Computed values

crystal & space group & case & functional & remark & result & experiment \\
\hline
Zr2WSi2 & P4/mbm & - & DFT-r2SCAN & - & cell volume per atom 17.0 Å3/atom & - \\
Co2AgSn intermetallic & #123 & - & DFT (LDA) & - & DOS within ~0.4 eV of EF 1.126 states/eV per atom; spin polarization ratio near the Fermi energy -43.62 %; isotropic shear modulus μ (Hill approximation) 60.39 GPa; polycrystalline Young's modulus (Hill) 163.4 GPa; single-crystal elastic constant C11 282.9 GPa; single-crystal elastic constant C12 101.3 GPa & - \\
In2AsP & #123 & m/n superlattice, m = 1, n = 1 & DFT-r2SCAN & - & cell volume per atom 21.9 Å3/atom & - \\
TaNbAl6 intermetallic & #123 & m/n superlattice, m = 1, n = 1 & DFT (LDA) & - & DOS within ~0.4 eV of EF 0.179 states/eV per atom & - \\
Zr4Co4NiPd intermetallic & #47 & m/n superlattice, m = 1, n = 1 & PET-OMat-S (machine-learned potential) & - & cell volume per atom 15.6 Å3/atom & - \\
T-YTaO4 & - & - & DFT-r2SCAN & doubtful & hole conductivity effective mass (directional harmonic mean) 2.090 m_0 & - \\
magnesium zinc oxide MgZnO2 & #123 & m/n superlattice, m = 3, n = 3 & DFT-r2SCAN & - & cell volume per atom 9.5 Å3/atom & - \\
HfMn2Co2Zn intermetallic & #44 & m/n superlattice, m = 1, n = 1 & DFT (LDA) & not the ground state & computed band gap 0.00 eV & - \\
barium strontium copper silicide BaSrCu2Si4 & #12 & m/n superlattice, m = 2, n = 2 & MACE-MPA-0 (machine-learned potential) & - & ΔHf -0.31 eV per atom & - \\
SnGeSi6 & #82 & m/n superlattice, m = 1, n = 1 & PET-MAD-S 1.6 (machine-learned potential) & - & cell volume per atom 22.1 Å3/atom & - \\
Hf3Zr3Pt4Ni2 intermetallic & #6 & m/n superlattice, m = 1, n = 1 & r²SCAN+rVV10 & - & ΔHf -0.94 eV per atom & - \\
B2AsP & P-4m2 & 2 + 2 superlattice & DFT-PBEsol & - & onset of the high-absorption region (α ≥ 10/μm) 3.355 eV; reflectance at 589 nm 29.68 %; refractive index n (λ = 589 nm) 3.393; optical extinction coefficient at a wavelength of 589 nm 0.008; refractive index n (λ = 193 nm) 2.466; optical extinction coefficient at a wavelength of 193 nm 3.646 & - \\
In2Al2PNSb2 & Pmm2 & 1 + 1 superlattice & DFT-r2SCAN & - & theoretical density 4.980 g/cm3; average nearest-neighbor distance 2.403 Å; lattice parameter a 3.932 Å; b lattice parameter 4.170 Å; c lattice constant 11.63 Å; average distance between P and its 4 nearest neighbours 2.481 Å & - \\
MnFeAl4 intermetallic & #123 & - & PET-OMat-S (machine-learned potential) & - & cell volume per atom 13.0 Å3/atom & - \\
Ti3TlN & Pm-3m & - & PET-OMat-S (machine-learned potential) & - & ΔHf -0.79 eV per atom & - \\
ZrTiGe2O8 & #13 & m/n superlattice, m = 2, n = 2 & DFT-HSE06 & - & average distance between Zr and its 8 nearest neighbours 2.208 Å; average distance between Ti and its 8 nearest neighbours 2.133 Å & - \\
Zr4IrCu intermetallic & #123 & - & MACE-MPA-0 (machine-learned potential) & - & ΔHf -0.36 eV per atom & - \\
ZrTiSi2O8 & #51 & m/n superlattice, m = 2, n = 2 & DFT-PBEsol & - & hole conductivity effective mass (directional harmonic mean) 2.169 m_0 & - \\
gallium aluminum indium oxide Ga2AlInO4 & #166 & m/n superlattice, m = 2, n = 2 & DFT-r2SCAN & - & ΔHf -1.80 eV per atom & - \\
InSb2Se & - & two-dimensional (2D) nanosheet, two monolayers stacked with a 180° twist, antimony above selenium & rVV10 & - & DOS within ~0.2 eV of EF 0.419 states/eV per atom & - \\
Zr6Ga2CN & #12 & m/n superlattice, m = 1, n = 1 & DFT-HSE06 & - & computed band gap 0.00 eV & - \\
AgPtCu2 intermetallic & #10 & m/n superlattice, m = 1, n = 1 & EAM (force field) & - & bulk modulus B 127 GPa & - \\
copper indium antimonide Cu4InSb & #216 & - & DFT-r2SCAN & - & lattice parameter a 7.171 Å; theoretical density 8.840 g/cm3; average nearest-neighbor distance 2.678 Å; average distance between Cu and its 6 nearest neighbours 2.535 Å & - \\
Li3AgH4S4 & #3 & - & DFT-HSE06 & - & ΔHf -0.68 eV per atom & - \\
Zn2Sn2Ge2P2BiAs & #1 & m/n superlattice, m = 1, n = 1 & PET-MAD-S 1.6 (machine-learned potential) & - & bulk modulus B 53 GPa & - \\
Sr2CaMgPb2 intermetallic & #26 & m/n superlattice, m = 1, n = 1 & SevenNet-0 (machine-learned potential) & - & θD from elastic constants 156.9 K & - \\
VRu2Zn intermetallic & #225 & - & PET-OMat-S (machine-learned potential) & - & ΔHf -0.19 eV per atom & - \\
yttrium germanide YGe2 & #12 & - & DFT-r2SCAN & - & DOS within ~0.4 eV of EF 0.418 states/eV per atom & - \\
ZnSiO3 & #161 & - & SevenNet-0 (machine-learned potential) & - & single-crystal elastic constant C44 103.5 GPa; max. Γ phonon freq. (computed cell) 827.5 cm^-1; νH 0.268; longitudinal acoustic velocity (polycrystalline average) 8.307 km/s; polycrystalline shear wave velocity 4.678 km/s; θD from elastic constants 753.0 K & - \\
manganese iron cobalt silicide MnFeCo2Si2 & #14 & m/n superlattice, m = 2, n = 2 & DFT-HSE06 & doubtful: the cell isn't fully relaxed & computed band gap 0.00 eV & - \\
silver gallium selenide AgGaSe2 & #115 & - & DFT-HSE06 & - & ΔHf -0.55 eV per atom & AgGaSe2 (I-42d): formation enthalpy = -239.4 kJ/mol (298 K, EMF) \\
TaTiCo2Pt2Al2 & P2/m & 2 + 2 superlattice & v2-sregTM & - & computed band gap 0.00 eV & - \\